Computed values

When a (0 1 0)-oriented surface of Cd3S2Se in Cc, #9 (t_film = 7.3 Å) is calculated with r²SCAN, the VBM depth below vacuum is 6.10 eV.

We ran HSE on a (11-20)-oriented surface of Hg3ZnSe2Te2 in R3m, #160 (t_film = 11.0 Å) and found that its VBM depth below vacuum is 5.53 eV.

We ran HSE on a (11-20)-oriented surface of CsHSe in R3m, #160 (t_film = 14.0 Å) and found that its VBM depth below vacuum is 5.05 eV.

We ran HSE12s on a (0 1 0)-oriented surface of α-lead(IV) oxide (t_film = 11.9 Å) and found that its VBM depth below vacuum is 8.71 eV.

We ran r²SCAN on a (11-20)-oriented surface of CdZn4S2Se3 in R3m, #160 (t_film = 4.0 Å) and found that its VBM depth below vacuum is 6.15 eV.

When a (0 1 0)-oriented surface of CuHgSI in Pna21, #33 (t_film = 8.3 Å) is calculated with r2SCAN+SOC, the VBM depth below vacuum is 5.34 eV.

We ran HSE06+D3 on a two-dimensional structure of ZrSSe in Pmn21, #31 (2L) and found that its VBM depth below vacuum is 6.49 eV.

We ran HISS on a (1 0 0)-oriented surface of La2TaN3O in Immm, #71 (t_film = 4.0 Å) and found that its VBM depth below vacuum is 3.67 eV.